DFT results

a (100)-oriented SrBa<sub>3</sub> surface (No. 12) (15.3 Å thick layer) was studied in r2SCAN meta-GGA, where its specific surface energy equals 0.32 J/m².